wurtzite-type Al$_{0.67}$Sc$_{0.33}$N with gallium substituted on 16.7% of the cation sites (no applied stress, one SQS realization with cell contents Al$_{24}$Sc$_{16}$Ga$_8$N$_{48}$) was studied in DFT-HSE06 (remark: the same calculation in r2SCAN+rVV10 missed its lab check), where its high-frequency relative permittivity ε$_∞$ perpendicular to c equals 4.89 and its electronic contribution-only relative permittivity ε$_∞$,33, 3 ∥ c equals 5.10.

Within r2SCAN+rVV10, polar orthorhombic (Pca21) HfO2 with N on 3.12% of the anion sites and F on 3.12% of the anion sites (fully relaxed Hf$_{32}$O$_{60}$N$_2$F$_2$ supercell) (remark: not checked against measurements) is found to have an orientationally averaged ε$_∞$ of 4.76.

A self-supporting film (orientation (110), thickness 1.05 nm) of rhodium aluminide (RhAl) (Pm$\bar{3}$m, no. 221) (slab of 5 atomic layers, ordered N adlayer (8 atoms/nm²) on the top surface) was studied in DFT-r2SCAN (remark: magnetic here, unlike the bulk, perhaps spuriously; the adsorbed layer is unstable against desorbing as molecules), where its adsorbate height h_N measured from the film's topmost atom equals 0.75 Å, its smallest N adatom–Al nearest-neighbour separation equals 1.81 Å and its smallest N adatom–Rh nearest-neighbour separation equals 1.98 Å.

Within rev-vdW-DF2//r2SCAN+rVV10, EtOH adsorbed on 4H-SiC(0001), with one OH on each top Si atom (not dissociated, surface concentration 1.02E14 cm-2) (remark: not checked against measurements; an idealized termination) is found to have an E$_{ad}$ (negative values indicate attraction to the surface) of -0.53 eV.

Ru/h-BN free-standing monolayer with a pentagon-heptagon grain boundary, tilt angle 21.8°, homoelemental N-N bonds (one Ru atom) was studied in r2SCAN+rVV10 (remark: this method missed its lab check; the highest hop lies on one face, not in the crossing), where its E$_{TS}$ − E$_{free}$ atom for penetration through the sheet equals 0.15 eV, its transition-state energy for passing through the sheet, relative to bulk Ru equals 6.82 eV and its transition-state energy of through-layer migration, adatom on the pristine layer as reference equals 1.04 eV.

Within DFT-r2SCAN, B on C's site next to a vacancy of C in C (Fd-3m) (in the lowest form on its migration path) (remark: the pair may not be bound; this method missed its lab check) is found to have a min eig(P$_{ij}$), elastic dipole tensor, q = -2, E$_F$ − E$_{VBM}$ = 0 (positive for expansion) of -14.4 eV, an intermediate principal value of the force dipole tensor (elastic dipole, positive for dilation of the crystal) in the -2 charge state, E$_F$ at the valence band top of 6.7 eV and a largest principal value of the elastic dipole tensor in charge state -2 with the Fermi level at the VBM (positive for lattice expansion) of 17.0 eV.

Within HSE06 on r2SCAN+rVV10 geometries, calcium- and hafnium-codoped wurtzite GaN, with 8.33% and 8.33% of cation sites occupied, respectively (stress-free, single Ga$_{40}$Ca$_4$Hf$_4$N$_{48}$ special quasirandom structure, collective polarization reversal through the hexagonal-BN-like intermediate) is found to have a calculated energy gap (at the transition state) of 2.4 eV.

the reaction BHBr2* → BBr2* + H* on Mo(321) was studied in optB88-vdW//rev-vdW-DF2 (remark: the same calculation in rev-vdW-DF2 missed its lab check), where its barrier height from the adsorbed reactant to the transition state equals 0.58 eV and its apparent activation barrier, referenced to the gas-phase reactant equals -2.18 eV.